Computed values

| Crystal | Space group | System | Theory | Remark | Result | expt. |
|---|---|---|---|---|---|---|
| W(210) slab | Im3̄m | off-cut from (110), not reconstructed | GGA-PBEsol | not checked against measurements | surface formation energy 4.1 J m-2 | W (Im-3m): mean surface energy = 2.9 J/m² |
| bond-switch-generated a-SiO₂ of normal density | - | reaction Si-O + H2O → Si-OH + H-O of one molecule with one Si-O bond, for one 1.62 Å Si–O bond chosen for its low-energy transition state, attacked Si coordinated by 4 O, leaving O by 2 Si, Si–O–Si angle 122° | rev-vdW-DF2 on r2SCAN+rVV10 geometries | barely checked against measurements; the glass is a bond-switching model; probably about 0.2 eV too low, to judge by coupled cluster on molecules; the attacked bond doesn't fully break | ΔE‡ (relative to the separated gas molecule and glass) 0.33 eV; activation energy relative to the molecule's lowest-energy state next to the bond 0.84 eV | - |